Simulation summary

Within r2SCAN meta-GGA, the (0001) facet of Nb3Te4 (P6_3/m) (9.1 Å thick) (remark: doubtful: it includes the strain energy of another functional's geometry) is found to have a surface energy of 0.88 J/m2.

Within DFT (PBE), the (11-20) facet of PtCu2 (P-3m1) (4.0 Å thick) is found to have a surface energy of 1.76 J/m2.

The (11-20) surface of SiC2 (P-3m1) (8.7 Å film) was studied in MEAM (force field), where its surface energy equals 2.43 J/m2.

Within SevenNet-l3i5 (machine-learned potential), the (10-10) facet of 2H-Ag (9.9 Å thick) is found to have a surface energy of 0.70 J/m2. As measured, Ag (Fm-3m) has a mean surface energy of 1.14 J/m² (crystal-vapour).

The (11-20) facet of ordered Mg0.5Cd0.5Se (P3m1) (6.5 Å thick) was studied in PET-OMat-S+D3(BJ) (machine-learned potential), where its surface energy equals 0.52 J/m2.

The (100) facet of orthorhombic PtSi (Pnma) (8.4 Å thick) was studied in DFT (PBEsol), where its surface energy equals 1.77 J/m2.

Within DFT (PBE), the (100) facet of ordered W0.5Mo0.5Si2 (Cmmm) (6.7 Å thick) (remark: doubtful: it includes the strain energy of another functional's geometry) is found to have a surface energy of 2.23 J/m2.

The (100) facet of KH2N (P4_2/ncm) (5.0 Å thick) was studied in PBEsol+D3 (remark: doubtful: it includes the strain energy of another functional's geometry), where its surface energy equals 0.27 J/m2.

The (100) surface of Zn4Se2TeS (I-42m) (8.5 Å film) was studied in WC (remark: doubtful: it includes the strain energy of another functional's geometry), where its surface energy equals 0.95 J/m2.

The (110) facet of cubic TaC (9.4 Å thick) was studied in DFT (PBEsol), where its surface energy equals 3.60 J/m2. Experimentally, TaC (phase not stated) has a mean surface energy of 1.29 J/m² (1373 K).

The (100) facet of ordered W0.2Mo0.8 (C2/m) (6.5 Å thick) was studied in EAM (force field), where its surface energy equals 2.45 J/m2.

Within MEAM (force field), the (100) facet of Mn2Fe2Co (C2/m) (17.2 Å thick) is found to have a surface energy of 1.62 J/m2.

The (11-20) surface of In2AlP2As (P3m1) (4.2 Å film) was studied in DFT (PBE), where its surface energy equals 0.45 J/m2.

Within DFT (PBEsol), the (100) facet of Ti5C2N3 (C2/m) (10.1 Å thick) is found to have a surface energy of 2.15 J/m2.

The (010) facet of ordered Hf0.5Ti0.5O2 (P2/c) (11.2 Å thick) was studied in DFT (PBE), where its surface energy equals 0.87 J/m2.

The (100) facet of TiW2 (Fmmm) (4.7 Å thick) was studied in DFT (PBEsol), where its surface energy equals 3.33 J/m2.